Simulation summary

According to PBE, Ga2AlN3 in Cm (ε_[100] = -1.5%, uniaxial) has a harmonic mean of the directional hole effective masses of 0.555 mₑ, an E(ε) − E(0) of 2.259 meV per atom and a tension-positive uniaxial stress of -4.208 GPa.
At the PBE level, GdGa3O6 in Cm shows a net magnetic moment μ of 0.70 μ_B/atom.
According to PBE, a 2D slab of Pt3CuSe4 has a density of states within about 0.2 eV of the Fermi energy of 0.568 states/eV per atom.
According to LDA, Y2InN3 in P-3m1 (+1% uniaxial strain along [0001]) has an E(ε) − E(0) of 1.171 meV per atom and a tension-positive uniaxial stress of 2.950 GPa.
At the SevenNet-0 (machine-learned potential) level, InGa2AlSb4 in R3m (+1.5% uniaxial strain along [0001]) shows an E(ε) − E(0) of 0.981 meV per atom and a tension-positive uniaxial stress of 0.660 GPa.
At the PBE level, Cs2TlGaI3F3 in R3m shows an average electron effective mass of 0.62 mₑ.
According to PET-MAD-S 1.6 (machine-learned potential), ScGaAl2N4 in P2/m has a formation enthalpy of -1.31 eV atom⁻¹.
At the PBE0 level, HfSn3O8 in Pm shows a theoretical direct gap E_g,dir of 4.705 eV.
At the PBE level, CuAl in Pm-3m shows a density of states within about 0.2 eV of the Fermi energy of 0.341 states/eV per atom, an avg. Fermi velocity v_F of 8.931 10⁵ m/s, an elastic stiffness coefficient c11 of 104.8 GPa, an elastic stiffness coefficient c12 of 119.3 GPa and an elastic stiffness coefficient c44 of 42.47 GPa.
At the MACE-MPA-0 (machine-learned potential) level, MgTi4O8 in R-3m ((0001) in-plane biaxial strain of -1.6%) shows an E(ε) − E(0) of 5.802 meV per atom and a mean biaxial stress (tension positive) of -5.069 GPa.
At the SevenNet-0 (machine-learned potential) level, ScFe2BiO6 in R3 shows a mean atomic volume of 12.1 A^3/atom.
According to r2SCAN, Ti6TaVC4 in Cm has a mean atomic volume of 13.0 A^3/atom.